formula & case & theory & remark & result \\
\hline
bare monoclinic ZrO2(001) & surface Zr atom (bonded to 4 O, and to O of the adsorbate; 0.8 Å below the adsorbate-free surface's top heavy atom) beside reacted EtOH (split into C2H5O (on Zr) and H (on O)), coverage 0.93 per nm² & HSE06 ΔSCF on r²SCAN+rVV10 geometries & its lab check passed, but had no case like this; the surface is metastable, as it has a lower form; other products may be lower; less sure for a transition metal in a compound & Zr 3d5/2 chemical shift referenced to the substrate's own Zr 3d5/2 line -0.35 eV \\
hydroxylated anatase TiO₂(001) slab with 4.7 terminally bound OH per nm² of surface & Zr atom (in C11H24N3Zr; bonded to 3 N and 5 C, and to O of the surface) of reacted ZrCp(NMe2)3 (turned into C11H24N3Zr (with H from the slab, on O)), surface coverage 0.78 nm⁻² & PBEsol ΔSCF on r²SCAN+rVV10 geometries & not checked against measurements; the real surface's full reconstruction is left out; other products may be lower; less sure for a transition metal in a compound & Zr 3d5/2 chemical shift relative to Zr bonded to 3 N and 5 C in gaseous cyclopentadienyltris(dimethylamido)zirconium 0.43 eV \\